Formula & Space group & Method & Computed least direct gap [eV] \\
\hline
Li$_{2}$CeAs$_{2}$ & P$\bar{3}$m1 & DFT-HSE06 & 1.60 \\